HgZnSSe (P6$_3$mc) by PET-OMat-S (machine-learned potential) (remark: without LO-TO splitting) => highest Γ-point phonon frequency 304 cm⁻¹
La$_4$Se$_3$SF$_4$ (Fmm2) by r²SCAN+D3(BJ) => direction-averaged hole mass m$_h$ (harmonic mean) 0.602 m0
NbTi$_5$C$_6$ (P$\bar{3}$m1), uniaxial strain ∥ [0001]: +1.5% by HSE06 => mean atomic volume 10.3 Å³/atom
TiAg$_2$ (P4/nmm) by PET-OMat-S (machine-learned potential) (remark: without LO-TO splitting) => highest Γ-point phonon frequency 288 cm⁻¹
B3PAsSb (Cm), -0.8% uniaxial strain along [100] by r²SCAN => largest Sb–ligand distance in the first coordination shell 2.268 Å, average Poisson strain 0.088 %
3R-MoTe$_2$ by PBEsol+DMFT => largest local d moment surviving at long times in the paramagnet 0.000 Bohr magnetons, largest instantaneous d-electron local moment 1.787 Bohr magnetons
ScSn$_2$ (Cmcm) by HSEsol => B$_0$ 75 GPa
IrPtAl2 (P4/mmm) by GGA-PBEsol (remark: without LO-TO splitting) => highest Γ-point phonon frequency 333 cm⁻¹